Relaxed structures from a DFT study of Ta on Ga's site in Ga3AlAs4 (P-43m)

They can include metastable forms and reference structures, such as a clean host or a free molecule. Learned potentials proposed many of the starting structures, and made any amorphous part.

A periodic cell (Al12As48Ga35Ta, charge +1, atomic moments summing to 0.7 μB), relaxed in r2SCAN:
96
Lattice="5.6712 11.3425 5.6712 5.6712 5.6712 -11.3425 -5.6712 11.3425 -5.6712" pbc="T T T"
As 4.245 12.753 -12.751
As 1.413 15.585 -12.755
Ga 2.839 14.178 -11.33
Al 0.014 17.002 -11.333
Ga 2.877 19.823 -11.303
As 4.202 9.942 -9.937
As 1.4 12.771 -9.929
As -1.427 15.601 -9.933
As 4.256 15.602 -9.923
As 1.41 18.433 -9.923
As 4.27 21.276 -9.914
As 7.087 24.099 -9.924
Ta 5.667 8.507 -8.505
Ga -2.838 11.349 -8.507
Ga 2.794 11.381 -8.477
Ga 0 14.196 -8.508
Ga 5.673 14.188 -8.504
Ga 2.835 17.014 -8.506
Ga 5.674 19.836 -8.505
Ga 2.832 22.681 -8.504
Ga 5.67 25.509 -8.506
As 4.194 7.07 -7.077
As 1.393 9.928 -7.087
As 7.139 9.941 -7.077
As -1.404 12.757 -7.096
As 4.254 12.769 -7.088
As 1.42 15.6 -7.086
As 7.09 15.6 -7.087
As 4.247 18.431 -7.09
As 1.415 21.271 -7.085
As 7.073 21.277 -7.094
As 4.251 24.099 -7.089
Ga -2.837 8.504 -5.663
Al -0.003 11.348 -5.657
Al 5.653 11.354 -5.662
Ga -2.795 14.21 -5.705
Ga 2.834 14.182 -5.665
Ga 8.504 14.174 -5.678
Al 0.011 17.024 -5.674
Al 5.659 17.008 -5.682
Al 11.322 17.001 -5.678
Ga 2.832 19.85 -5.672
Ga 8.465 19.821 -5.706
Al 5.66 22.685 -5.667
Ga 2.789 8.534 -5.634
As 4.256 9.925 -4.252
As -4.203 12.745 -4.264
As 1.417 12.761 -4.251
As 7.09 12.754 -4.259
As -1.398 15.604 -4.256
As 4.251 15.601 -4.256
As 9.923 15.586 -4.254
As 1.419 18.436 -4.251
As 7.066 18.426 -4.257
As 4.245 21.273 -4.255
As 1.4 7.075 -4.246
As -1.404 9.91 -4.249
Ga 8.457 16.971 -2.862
Ga -2.795 17.054 -2.86
Ga 2.839 5.678 -2.833
Ga 0.006 8.499 -2.816
Ga 5.671 8.51 -2.828
Ga -2.799 11.303 -2.806
Ga 2.834 11.345 -2.832
Ga 0.014 14.183 -2.83
Ga 5.652 14.165 -2.846
Ga 2.836 17.016 -2.835
Ga 5.652 19.849 -2.84
Ga 0.01 19.862 -2.837
As 1.412 4.255 -1.422
As 4.256 7.09 -1.415
As 1.42 9.928 -1.413
As -1.399 12.756 -1.414
As 4.249 12.755 -1.414
As 1.423 15.601 -1.413
As 7.064 15.578 -1.416
As -1.398 18.444 -1.413
As 4.248 18.433 -1.414
As 1.423 21.277 -1.406
Al 0.019 5.686 -0.008
Ga 2.842 8.513 -0.001
Al 0.01 11.34 0.009
Al 5.67 11.343 -0.001
Ga 2.837 14.177 0.001
Ga 8.502 14.172 -0.007
Al 0.007 17.012 -0.002
Al 5.659 17.011 -0.005
As 1.417 7.099 1.418
As 4.258 9.929 1.417
As 1.424 12.758 1.42
As 7.086 12.759 1.414
As 4.252 15.597 1.417
Ga 2.838 11.338 2.835
Ga 5.671 14.177 2.826
Ga 2.834 17.009 2.833
As 4.259 12.761 4.252

A periodic cell (Al6As24Ga17Ta, charge +2), relaxed in HSE06:
48
Lattice="-5.6712 -5.6712 5.6712 -5.6712 5.6712 5.6712 -5.6712 0 -11.3425" pbc="T T T"
As -7.107 1.4 -7.078
Ga -8.459 -2.778 -5.714
Al -5.612 -0.013 -5.651
Ga -8.551 2.893 -5.629
As -9.91 -4.264 -4.258
As -7.064 -1.413 -4.257
As -9.926 1.418 -4.253
As -4.246 1.42 -4.236
Ga -8.447 0.046 -2.882
Ta -11.344 -2.817 -2.829
Ga -2.833 -0.02 -2.837
Ga -11.339 2.846 -2.836
Ga -5.662 2.832 -2.824
As -9.89 -1.392 -1.392
As -4.246 -1.421 -1.415
As -12.755 1.421 -1.417
As -7.075 1.417 -1.408
As -9.918 4.235 -1.41
Ga -8.452 -2.889 0.048
Al -11.367 0.033 0.033
Al -5.666 -0.014 -0.009
Al -0.056 -0.011 -0.02
Ga -8.496 2.823 0.008
As -12.747 -1.417 1.425
As -7.08 -1.407 1.418
As -9.909 1.411 1.42
As -4.277 1.419 1.419
As -7.09 4.249 1.414
Ga -5.673 -2.84 2.822
Ga -8.503 -0.013 2.836
Ga -2.873 -0.041 2.772
Ga -11.313 2.835 2.833
Ga -5.694 2.834 2.835
Ga -14.135 -0.039 2.9
As -7.091 -4.251 4.235
As -4.264 -1.419 4.25
As -9.929 -1.406 4.253
As -12.73 1.422 4.252
As -7.097 1.411 4.251
As -4.278 4.259 4.258
Ga -8.559 -2.89 5.62
Al -5.643 0.031 5.641
Al -11.345 -0.013 5.68
Ga -8.513 2.823 5.661
As -7.119 -1.396 7.066
As -9.932 1.417 7.078
As -7.09 4.234 7.081
Ga -8.563 0.046 8.554

A periodic cell (Al6As24Ga17Ta, charge +1, net moment 1 μB), relaxed in HSE06:
48
Lattice="-5.6712 -5.6712 5.6712 -5.6712 5.6712 5.6712 -5.6712 0 -11.3425" pbc="T T T"
As -7.126 1.381 -7.083
Ga -8.469 -2.812 -5.699
Al -11.325 0.01 -5.682
Al -5.628 -0.01 -5.673
Ga -8.53 2.863 -5.652
As -9.88 -4.281 -4.254
As -7.064 -1.412 -4.266
As -9.919 1.416 -4.258
Ga -8.448 0.039 -2.866
Ta -11.342 -2.828 -2.832
Ga -2.827 -0.017 -2.841
Ga -11.331 2.839 -2.84
As -9.862 -1.389 -1.415
As -4.243 -1.426 -1.421
As -12.746 1.419 -1.423
As -7.058 1.429 -1.423
As -9.906 4.241 -1.421
Ga -8.458 -2.87 0.016
Al -11.344 0.011 0.004
Al -5.661 -0.009 -0.014
Al -0.026 -0.007 -0.004
Ga -8.494 2.823 -0.002
As -9.905 -4.259 1.412
As -12.725 -1.436 1.408
As -7.077 -1.412 1.412
As -9.912 1.409 1.414
As -4.263 1.404 1.418
As -7.081 4.245 1.412
Ga -11.308 -2.84 2.833
Ga -5.682 -2.841 2.83
Ga -14.132 -0.042 2.849
Ga -8.497 -0.009 2.83
Ga -2.864 -0.045 2.812
Ga -11.323 2.832 2.827
Ga -5.676 2.828 2.834
As -7.088 -4.261 4.247
As -12.731 1.405 4.243
As -9.916 -1.409 4.253
As -4.27 -1.435 4.259
As -7.086 1.408 4.251
As -4.269 4.259 4.256
Ga -8.535 -2.872 5.643
Al -11.337 -0.007 5.677
Ga -8.503 2.824 5.665
As -7.138 -1.389 7.08
As -9.934 1.426 7.085
As -7.086 4.24 7.085
Ga -8.548 0.039 8.532

A periodic cell (Al6As24Ga17Ta, net moment 2 μB), relaxed in HSE06:
48
Lattice="-5.6712 -5.6712 5.6712 -5.6712 5.6712 5.6712 -5.6712 0 -11.3425" pbc="T T T"
As -7.128 1.372 -7.047
Ga -8.481 -2.836 -5.687
Al -5.667 -0.017 -5.656
Ga -8.529 2.835 -5.655
As -9.887 -4.292 -4.289
As -4.242 1.408 -4.257
As -7.079 -1.428 -4.24
As -9.932 1.415 -4.245
Ta -11.345 -2.831 -2.831
Ga -5.666 -2.834 -2.816
Ga -8.479 0.022 -2.839
Ga -2.833 -0.008 -2.836
Ga -11.34 2.839 -2.835
As -9.881 -1.376 -1.379
As -4.251 -1.413 -1.405
As -12.748 1.417 -1.425
As -7.067 1.432 -1.421
As -9.922 4.252 -1.415
Ga -8.484 -2.838 0.017
Al -11.336 0.02 0.013
Al -5.669 0.003 0.002
Ga -8.506 2.832 -0.004
As -12.743 -1.427 1.407
As -7.079 -1.412 1.428
As -9.925 1.43 1.431
As -4.25 1.411 1.413
As -7.085 4.257 1.405
Ga -11.325 -2.836 2.821
Ga -5.682 -2.836 2.849
Ga -14.157 -0.024 2.832
Ga -8.505 0.004 2.835
Ga -2.854 -0.027 2.839
Ga -5.67 2.837 2.815
As -9.93 -1.41 4.243
As -7.083 1.43 4.239
As -4.26 4.245 4.243
As -7.094 -4.262 4.256
As -4.267 -1.428 4.267
As -12.757 1.411 4.257
Ga -8.525 -2.837 5.65
Al -11.341 0.004 5.67
Al -5.674 0.021 5.658
Ga -8.503 2.832 5.674
Al -5.672 5.656 5.659
As -7.129 -1.375 7.049
As -9.94 1.432 7.091
As -7.087 4.252 7.088
Ga -8.53 0.021 8.509

A periodic cell (Al6As24Ga17Ta, charge -2, net moment 2 μB), relaxed in HSE06:
48
Lattice="-5.6712 -5.6712 5.6712 -5.6712 5.6712 5.6712 -5.6712 0 -11.3425" pbc="T T T"
As -7.058 -1.386 -9.911
Ga -8.495 0.026 -8.486
As -7.033 1.459 -7.118
As -9.872 -1.403 -7.034
Ga -8.356 -2.904 -5.744
Al -5.674 0.025 -5.664
Ga -8.446 2.864 -5.696
As -9.844 -4.231 -4.304
As -7.057 -1.419 -4.27
As -9.899 1.475 -4.318
As -4.267 1.415 -4.186
Ga -9.336 -0.815 -3.551
Ga -11.282 2.844 -2.856
Ga -5.675 -2.783 -2.788
Ta -11.139 -2.623 -2.798
Ga -2.833 -0.002 -2.812
Ga -5.722 2.798 -2.716
As -12.669 1.35 -1.505
As -7.223 1.3 -1.547
As -7.094 -4.239 -1.402
As -15.563 -1.384 -1.432
As -4.269 -1.361 -1.357
As -9.91 4.269 -1.388
As -9.726 -1.272 -1.124
Ga -8.415 2.798 -0.055
Al -16.97 0.02 0.01
Al -5.738 0.124 -0.033
Ga -8.454 -2.867 0.132
Al -11.322 0.035 0.078
As -12.721 -1.415 1.447
As -4.247 1.439 1.417
As -7.08 4.292 1.402
As -7.029 -1.378 1.465
As -9.921 1.504 1.452
Ga -14.18 -0.015 2.821
Ga -8.516 0.038 2.822
Ga -5.651 2.89 2.812
Ga -5.633 -2.783 2.891
As -7.096 1.485 4.201
As -7.07 -4.242 4.266
As -9.916 -1.387 4.252
Al -5.677 0.089 5.628
Ga -8.504 -2.805 5.668
Al -11.328 0.037 5.669
Ga -8.49 2.877 5.675
As -7.075 -1.352 7.005
As -9.928 1.472 7.09
Ga -8.502 0.004 8.438

A periodic cell (Al6As24Ga17Ta, charge -4), relaxed in HSE06:
48
Lattice="-5.6712 -5.6712 5.6712 -5.6712 5.6712 5.6712 -5.6712 0 -11.3425" pbc="T T T"
Ga -8.498 -0.013 -8.434
As -7.022 1.579 -7.273
As -9.961 4.194 -7.036
Al -5.744 0.102 -5.777
Ga -8.48 2.763 -5.699
Ga -8.566 -2.865 -5.643
Al -11.02 -0.385 -5.276
As -7.129 -1.335 -4.302
As -10.083 -4.12 -4.222
As -9.854 1.461 -4.191
Ta -11.909 -2.221 -3.453
Ga -5.699 -2.779 -2.898
Ga -2.867 0.005 -2.908
Ga -11.352 2.877 -2.871
Ga -8.511 0.019 -2.748
Ga -13.516 -0.631 -2.197
As -10.056 -1.439 -1.562
As -7.098 -4.217 -1.46
As -4.243 -1.421 -1.445
As -7.025 1.476 -1.44
As -9.93 4.308 -1.448
As -12.68 1.51 -1.326
Ga -8.593 -2.776 -0.103
Al -16.972 0.015 -0.014
Al -11.233 0.043 -0.007
Al -5.684 -0.013 -0.016
Ga -8.48 2.877 -0.028
As -12.782 -1.348 1.345
As -7.049 4.316 1.347
As -9.976 -4.21 1.371
As -7.184 -1.377 1.38
As -1.448 -1.387 1.372
As -9.858 1.466 1.448
As -4.306 1.335 1.455
Ga -5.678 -2.834 2.689
Ga -14.243 0.102 2.746
Ga -11.318 -2.678 2.812
Ga -5.711 2.824 2.834
Ga -8.499 0.036 2.958
As -7.042 -4.318 4.132
As -4.25 -1.485 4.201
As -9.849 -1.493 4.324
As -6.923 1.338 4.352
Al -11.245 0.074 5.595
Ga -8.508 2.742 5.658
Ga -7.88 -3.429 6.261
As -7.758 -0.85 6.555
As -9.867 1.357 7.159

A periodic cell (Al6As24Ga17Ta, charge -3, net moment 1 μB), relaxed in HSE06:
48
Lattice="-5.6712 -5.6712 5.6712 -5.6712 5.6712 5.6712 -5.6712 0 -11.3425" pbc="T T T"
As -7.068 -1.382 -9.917
Ga -8.458 0.071 -8.465
As -6.942 1.507 -7.167
As -9.884 -1.377 -7.047
Ga -8.438 2.813 -5.764
Ga -8.491 -2.929 -5.686
Al -5.713 0.007 -5.669
Al -11.279 -5.575 -5.59
As -9.954 1.499 -4.373
As -7.06 -1.479 -4.308
As -12.627 -1.46 -4.184
As -4.294 1.342 -4.167
As -9.948 -4.124 -4.116
Ga -9.195 -0.649 -3.482
Ga -5.662 -2.784 -2.78
Ga -2.794 -0.004 -2.798
Ga -11.298 2.867 -2.836
Ga -5.657 2.828 -2.729
Ta -10.832 -2.313 -2.324
As -7.147 1.341 -1.535
As -12.76 1.413 -1.495
As -15.565 -1.34 -1.391
As -9.885 4.29 -1.405
As -4.272 -1.336 -1.342
As -9.386 -0.895 -0.918
Ga -9.167 -3.464 -0.64
Ga -8.445 2.782 -0.053
Al -11.423 0.037 0.008
Al -5.77 0.085 0.056
As -7.155 -1.505 1.311
As -12.72 -1.482 1.392
As -9.966 1.477 1.437
As -4.236 1.451 1.431
As -7.073 4.258 1.415
Ga -14.147 -0.032 2.727
Ga -8.453 -0.009 2.736
Ga -5.683 -2.693 2.827
Ga -5.634 2.886 2.86
As -12.703 1.338 4.21
As -7.12 1.463 4.206
As -7.03 -4.22 4.264
As -9.839 -1.383 4.263
Al -5.741 0.04 5.646
Ga -8.434 -2.798 5.721
Al -11.301 -0.002 5.676
Ga -8.511 2.866 5.673
As -9.937 1.463 7.106
Ga -8.477 -0.024 8.415

A periodic cell (Al6As24Ga17Ta, charge -1, net moment 1 μB), relaxed in HSE06:
48
Lattice="-5.6712 -5.6712 5.6712 -5.6712 5.6712 5.6712 -5.6712 0 -11.3425" pbc="T T T"
Ga -8.505 -0.027 -8.473
As -9.936 -1.432 -7.071
As -7.099 1.385 -7.044
Ga -8.475 -2.85 -5.687
Al -5.66 -0.023 -5.664
Ga -8.52 2.827 -5.664
As -9.904 -4.275 -4.298
As -12.751 4.247 -4.254
As -7.069 -1.431 -4.249
As -9.92 1.412 -4.244
Ta -11.342 -2.841 -2.836
Ga -8.475 0.006 -2.825
Ga -2.826 -0.008 -2.839
Ga -11.334 2.826 -2.84
As -9.894 -1.395 -1.39
As -4.249 -1.416 -1.409
As -12.746 1.408 -1.437
As -7.049 1.437 -1.431
As -9.916 4.248 -1.425
Ga -8.473 -2.834 -0.004
Al -11.329 0.012 -0.005
Al -5.663 0.004 0.002
Ga -8.498 2.832 -0.015
As -9.895 -4.271 1.399
As -12.73 -1.432 1.396
As -7.077 -1.413 1.426
As -9.922 1.427 1.422
As -4.243 1.398 1.418
As -7.075 4.254 1.402
Ga -11.307 -2.837 2.803
Ga -14.165 -0.023 2.793
Ga -8.502 0.001 2.831
Ga -11.335 2.831 2.85
Ga -5.661 2.829 2.815
Ga -5.687 -2.833 2.859
As -9.922 -1.415 4.243
As -12.752 1.395 4.245
As -7.078 1.424 4.241
As -4.258 4.242 4.243
As -7.095 -4.269 4.261
Ga -8.517 -2.835 5.664
Al -11.335 0.007 5.663
Al -5.666 0.014 5.667
Ga -8.499 2.831 5.677
Al -5.664 5.653 5.66
As -7.101 -1.393 7.05
As -9.946 1.439 7.094
Ga -8.521 0.006 8.482

A periodic cell (Al6As24Ga17Ta, charge -1, net moment 3 μB), relaxed in HSE06:
48
Lattice="-5.6712 -5.6712 5.6712 -5.6712 5.6712 5.6712 -5.6712 0 -11.3425" pbc="T T T"
As -7.077 -1.409 -9.924
As -9.941 -1.447 -7.071
As -7.18 1.341 -6.995
Ga -8.462 -2.848 -5.702
Al -11.337 -0.004 -5.661
Ga -8.536 2.835 -5.65
Al -5.672 -0.025 -5.647
As -9.845 -4.29 -4.329
As -7.086 -1.436 -4.239
As -9.927 1.406 -4.232
Ta -11.358 -2.939 -2.813
Ga -5.668 -2.839 -2.823
Ga -8.487 -0.001 -2.818
Ga -2.828 -0.003 -2.84
Ga -11.331 2.826 -2.841
As -12.732 1.405 -1.452
As -9.897 -1.405 -1.413
As -4.25 -1.413 -1.411
As -7.061 1.446 -1.428
As -9.917 4.265 -1.427
Ga -8.489 -2.819 -0.003
Al -11.321 -0.006 -0.023
Al -5.666 0.016 -0.005
Ga -8.502 2.841 -0.01
As -9.904 -4.259 1.405
As -12.728 -1.437 1.393
As -7.078 -1.401 1.422
As -9.929 1.431 1.415
As -4.242 1.409 1.41
As -7.076 4.26 1.401
Ga -11.31 -2.83 2.821
Ga -5.682 -2.836 2.84
Ga -14.146 -0.023 2.805
Ga -8.495 0.03 2.83
Ga -2.862 -0.037 2.85
Ga -5.659 2.838 2.814
As -9.914 -1.397 4.238
As -7.062 1.433 4.246
As -7.093 -4.259 4.257
As -12.755 1.407 4.255
Ga -8.508 -2.816 5.663
Al -11.331 0.014 5.667
Ga -8.492 2.841 5.669
As -7.086 -1.405 7.063
As -9.928 1.439 7.088
Ga -8.501 -0.005 8.475
As -9.916 -1.426 9.904
Al -11.322 -0.012 11.322

A periodic cell (Al6As24Ga17Ta, charge +2), relaxed in DD-RSH-CAM:
48
Lattice="-5.6712 -5.6712 5.6712 -5.6712 5.6712 5.6712 -5.6712 0 -11.3425" pbc="T T T"
As -7.095 1.409 -7.088
Ga -8.463 -2.787 -5.711
Al -5.622 -0.006 -5.656
Ga -8.549 2.884 -5.633
As -7.06 -1.411 -4.262
As -9.929 1.41 -4.254
As -9.924 -4.254 -4.248
As -4.25 1.415 -4.241
Ga -8.446 0.04 -2.878
Ta -11.345 -2.806 -2.827
Ga -2.832 -0.021 -2.837
Ga -11.338 2.847 -2.838
Ga -5.662 2.832 -2.825
As -9.895 -1.39 -1.391
As -4.249 -1.418 -1.408
As -12.748 1.418 -1.416
As -7.067 1.412 -1.402
As -9.925 4.245 -1.405
Ga -8.457 -2.885 0.043
Al -11.366 0.029 0.027
Al -5.66 -0.012 -0.006
Al -0.048 -0.006 -0.014
Ga -8.498 2.822 0.003
As -12.74 -1.417 1.417
As -7.074 -1.403 1.412
As -9.911 1.405 1.416
As -4.275 1.416 1.42
As -7.087 4.251 1.408
Ga -5.673 -2.841 2.822
Ga -8.504 -0.017 2.835
Ga -2.87 -0.043 2.783
Ga -11.313 2.834 2.831
Ga -5.694 2.833 2.836
Ga -14.139 -0.039 2.89
As -7.086 -4.256 4.24
As -9.936 -1.399 4.259
As -4.272 -1.418 4.259
As -12.731 1.42 4.25
As -7.094 1.405 4.254
As -4.281 4.263 4.262
Ga -8.555 -2.886 5.622
Al -5.647 0.027 5.647
Al -11.352 -0.009 5.678
Ga -8.511 2.821 5.663
As -7.114 -1.397 7.066
As -9.939 1.411 7.073
As -7.084 4.242 7.077
Ga -8.559 0.041 8.55

A periodic cell (Al6As24Ga17Ta, charge +1, net moment 1 μB), relaxed in DD-RSH-CAM with forces of up to 0.15 eV/Å left:
48
Lattice="-5.6712 -5.6712 5.6712 -5.6712 5.6712 5.6712 -5.6712 0 -11.3425" pbc="T T T"
As -7.113 1.373 -7.089
Ga -8.476 -2.815 -5.693
Al -11.324 0.011 -5.683
Al -5.627 -0.012 -5.671
Ga -8.523 2.86 -5.658
As -7.062 -1.412 -4.268
As -9.919 1.414 -4.263
As -9.894 -4.288 -4.249
Ga -8.448 0.038 -2.868
Ta -11.342 -2.826 -2.831
Ga -2.827 -0.016 -2.841
Ga -11.331 2.838 -2.84
As -9.873 -1.383 -1.419
As -4.246 -1.422 -1.418
As -12.746 1.418 -1.418
As -7.056 1.427 -1.421
As -9.909 4.243 -1.419
Ga -8.464 -2.869 0.009
Al -11.345 0.012 0.005
Al -5.661 -0.007 -0.015
Al -0.026 -0.008 -0.005
Ga -8.494 2.823 -0.002
As -9.908 -4.26 1.409
As -12.72 -1.436 1.405
As -7.078 -1.408 1.405
As -9.914 1.407 1.412
As -4.265 1.402 1.416
As -7.078 4.248 1.409
Ga -11.305 -2.839 2.835
Ga -5.685 -2.84 2.827
Ga -14.132 -0.042 2.849
Ga -8.497 -0.009 2.83
Ga -2.865 -0.046 2.813
Ga -11.322 2.832 2.828
Ga -5.676 2.829 2.834
As -7.085 -4.262 4.25
As -12.729 1.402 4.245
As -9.915 -1.405 4.26
As -4.274 -1.436 4.262
As -7.083 1.406 4.253
As -4.271 4.259 4.258
Ga -8.53 -2.871 5.649
Al -11.337 -0.006 5.678
Ga -8.503 2.825 5.665
As -7.127 -1.383 7.084
As -9.937 1.424 7.083
As -7.083 4.242 7.083
Ga -8.548 0.038 8.532

A periodic cell (Al6As24Ga17Ta, net moment 2 μB), relaxed in DD-RSH-CAM with forces of up to 0.11 eV/Å left:
48
Lattice="-5.6712 -5.6712 5.6712 -5.6712 5.6712 5.6712 -5.6712 0 -11.3425" pbc="T T T"
As -7.12 1.373 -7.048
Ga -8.483 -2.837 -5.685
Al -5.667 -0.017 -5.656
Ga -8.527 2.834 -5.657
As -9.895 -4.292 -4.288
As -4.245 1.406 -4.26
As -12.755 4.255 -4.257
As -7.077 -1.426 -4.243
As -9.934 1.413 -4.248
Ta -11.345 -2.831 -2.83
Ga -5.666 -2.834 -2.815
Ga -8.481 0.019 -2.839
Ga -2.833 -0.007 -2.836
Ga -11.34 2.839 -2.835
As -9.89 -1.376 -1.379
As -4.253 -1.411 -1.402
As -12.746 1.415 -1.422
As -7.065 1.428 -1.419
As -9.925 4.256 -1.413
Ga -8.487 -2.837 0.015
Al -11.336 0.02 0.013
Al -5.669 0.003 0.002
Ga -8.506 2.831 -0.005
As -12.741 -1.424 1.404
As -7.078 -1.409 1.424
As -9.928 1.428 1.428
As -4.252 1.408 1.411
As -7.083 4.259 1.402
Ga -11.325 -2.835 2.821
Ga -5.682 -2.836 2.849
Ga -14.159 -0.023 2.831
Ga -8.505 0.004 2.835
Ga -2.852 -0.026 2.84
Ga -5.67 2.837 2.815
As -9.932 -1.408 4.247
As -7.08 1.428 4.242
As -4.262 4.247 4.245
As -7.091 -4.264 4.259
As -4.27 -1.425 4.27
As -12.755 1.408 4.259
Ga -8.522 -2.836 5.653
Al -11.341 0.004 5.67
Al -5.674 0.021 5.658
Ga -8.502 2.832 5.674
Al -5.672 5.656 5.659
As -7.12 -1.376 7.05
As -9.942 1.428 7.089
Ga -8.528 0.019 8.51

A periodic cell (Al6As24Ga17Ta, charge -2, net moment 2 μB), relaxed in DD-RSH-CAM:
48
Lattice="-5.6712 -5.6712 5.6712 -5.6712 5.6712 5.6712 -5.6712 0 -11.3425" pbc="T T T"
As -7.057 -1.385 -9.911
Ga -8.497 0.024 -8.484
As -7.028 1.455 -7.118
As -9.874 -1.401 -7.024
Ga -8.351 -2.902 -5.737
Al -5.671 0.028 -5.664
Ga -8.439 2.867 -5.697
As -9.85 -4.225 -4.301
As -7.048 -1.409 -4.266
As -9.895 1.48 -4.317
As -4.273 1.417 -4.186
Ga -9.329 -0.809 -3.552
Ga -11.28 2.846 -2.853
Ga -5.673 -2.78 -2.784
Ta -11.144 -2.63 -2.787
Ga -2.834 -0.001 -2.813
Ga -5.732 2.789 -2.707
As -7.248 1.268 -1.572
As -12.666 1.345 -1.503
As -7.094 -4.244 -1.403
As -15.566 -1.381 -1.428
As -4.273 -1.354 -1.35
As -9.909 4.271 -1.382
As -9.726 -1.264 -1.128
Ga -8.409 2.787 -0.066
Al -16.97 0.021 0.014
Al -5.749 0.132 -0.041
Ga -8.455 -2.867 0.128
Al -11.321 0.036 0.079
As -12.714 -1.414 1.448
As -4.251 1.432 1.413
As -9.924 1.508 1.447
As -7.082 4.292 1.395
As -7.026 -1.373 1.458
Ga -14.183 -0.016 2.82
Ga -8.518 0.038 2.818
Ga -5.65 2.893 2.809
Ga -5.633 -2.782 2.892
As -7.095 1.485 4.199
As -7.068 -4.245 4.269
As -9.919 -1.387 4.253
Al -5.675 0.096 5.629
Ga -8.502 -2.805 5.672
Al -11.328 0.036 5.667
Ga -8.49 2.877 5.675
As -7.059 -1.354 7.008
As -9.931 1.469 7.089
Ga -8.499 0 8.436

A periodic cell (Al6As24Ga17Ta, charge -4), relaxed in DD-RSH-CAM with forces of up to 0.11 eV/Å left:
48
Lattice="-5.6712 -5.6712 5.6712 -5.6712 5.6712 5.6712 -5.6712 0 -11.3425" pbc="T T T"
Ga -8.493 -0.001 -8.432
As -7 1.594 -7.287
As -9.971 4.2 -7.033
Al -5.748 0.106 -5.782
Ga -8.474 2.762 -5.708
Ga -8.577 -2.867 -5.634
Al -11.015 -0.378 -5.283
As -7.129 -1.331 -4.306
As -10.101 -4.115 -4.206
As -9.851 1.463 -4.194
Ta -11.904 -2.211 -3.46
Ga -5.7 -2.78 -2.899
Ga -2.872 0.002 -2.91
Ga -11.354 2.88 -2.874
Ga -8.518 0.012 -2.744
Ga -13.524 -0.621 -2.197
As -10.075 -1.451 -1.567
As -7.092 -4.224 -1.454
As -4.243 -1.426 -1.439
As -7.023 1.471 -1.441
As -9.932 4.311 -1.446
As -12.681 1.517 -1.319
Ga -8.595 -2.778 -0.109
Al -16.974 0.022 -0.009
Al -11.23 0.045 -0.01
Al -5.688 -0.019 -0.019
Ga -8.481 2.875 -0.029
As -12.777 -1.345 1.341
As -7.045 4.32 1.343
As -9.981 -4.212 1.367
As -7.185 -1.38 1.379
As -1.451 -1.381 1.369
As -4.316 1.332 1.448
As -9.855 1.459 1.451
Ga -5.673 -2.837 2.687
Ga -14.244 0.103 2.743
Ga -11.314 -2.678 2.816
Ga -5.713 2.826 2.832
Ga -8.496 0.03 2.968
As -7.041 -4.322 4.128
As -4.248 -1.481 4.198
As -9.838 -1.506 4.343
As -6.914 1.331 4.36
Al -11.235 0.071 5.599
Ga -8.507 2.734 5.664
Ga -7.891 -3.423 6.251
As -7.752 -0.841 6.549
As -9.855 1.338 7.173

A periodic cell (Al6As24Ga17Ta, charge -3, net moment 1 μB), relaxed in DD-RSH-CAM with forces of up to 0.11 eV/Å left:
48
Lattice="-5.6712 -5.6712 5.6712 -5.6712 5.6712 5.6712 -5.6712 0 -11.3425" pbc="T T T"
As -7.065 -1.378 -9.918
Ga -8.46 0.07 -8.463
As -6.928 1.509 -7.183
As -9.89 -1.377 -7.042
Ga -8.43 2.811 -5.775
Ga -8.495 -2.932 -5.677
Al -5.712 0.014 -5.671
Al -11.275 -5.569 -5.582
As -9.952 1.506 -4.378
As -7.052 -1.473 -4.31
As -12.611 -1.471 -4.182
As -4.294 1.34 -4.163
As -9.967 -4.108 -4.1
Ga -9.189 -0.641 -3.481
Ga -5.66 -2.781 -2.776
Ga -2.789 -0.007 -2.795
Ga -11.297 2.869 -2.833
Ga -5.662 2.825 -2.728
Ta -10.845 -2.302 -2.312
As -7.159 1.321 -1.551
As -12.762 1.411 -1.493
As -15.568 -1.333 -1.386
As -9.884 4.298 -1.402
As -4.275 -1.33 -1.335
As -9.383 -0.889 -0.914
Ga -9.158 -3.46 -0.632
Ga -8.445 2.775 -0.061
Al -11.424 0.039 0.009
Al -5.781 0.084 0.053
As -7.164 -1.52 1.29
As -12.72 -1.48 1.391
As -4.243 1.444 1.426
As -9.969 1.476 1.435
As -7.073 4.254 1.409
Ga -14.149 -0.022 2.724
Ga -8.452 -0.017 2.726
Ga -5.687 -2.692 2.823
Ga -5.632 2.886 2.862
As -12.693 1.335 4.218
As -7.122 1.457 4.203
As -7.025 -4.221 4.268
As -9.84 -1.385 4.263
Al -5.743 0.042 5.649
Ga -8.433 -2.799 5.724
Al -11.297 -0.007 5.679
Ga -8.51 2.866 5.674
As -9.938 1.459 7.107
Ga -8.472 -0.032 8.41

A periodic cell (Al6As24Ga17Ta, charge -1, net moment 1 μB), relaxed in DD-RSH-CAM:
48
Lattice="-5.6712 -5.6712 5.6712 -5.6712 5.6712 5.6712 -5.6712 0 -11.3425" pbc="T T T"
Ga -8.503 -0.029 -8.478
As -9.939 -1.429 -7.069
As -7.095 1.382 -7.041
Ga -8.477 -2.849 -5.689
Al -5.659 -0.025 -5.661
Ga -8.518 2.828 -5.663
As -9.908 -4.276 -4.3
As -7.068 -1.433 -4.251
As -12.747 4.248 -4.258
As -9.923 1.409 -4.249
Ta -11.343 -2.838 -2.832
Ga -8.476 0.006 -2.83
Ga -2.826 -0.008 -2.839
Ga -11.334 2.825 -2.84
As -9.892 -1.392 -1.383
As -4.252 -1.411 -1.409
As -12.744 1.405 -1.431
As -7.05 1.431 -1.427
As -9.92 4.249 -1.421
Ga -8.471 -2.839 -0.001
Al -11.328 0.016 -0.001
Al -5.661 0.004 0.001
Ga -8.497 2.834 -0.014
As -9.901 -4.272 1.399
As -12.727 -1.428 1.395
As -7.072 -1.406 1.422
As -9.92 1.426 1.42
As -4.243 1.394 1.417
As -7.073 4.259 1.402
Ga -11.308 -2.836 2.807
Ga -14.168 -0.025 2.797
Ga -8.502 0 2.832
Ga -5.662 2.828 2.813
Ga -5.685 -2.833 2.856
Ga -11.334 2.83 2.85
As -9.926 -1.408 4.249
As -12.753 1.392 4.244
As -7.079 1.425 4.243
As -4.258 4.241 4.244
As -7.089 -4.271 4.261
Ga -8.519 -2.841 5.66
Al -11.339 0.008 5.664
Al -5.667 0.018 5.662
Ga -8.501 2.834 5.675
Al -5.665 5.651 5.657
As -7.101 -1.391 7.042
As -9.946 1.434 7.09
Ga -8.519 0.006 8.486
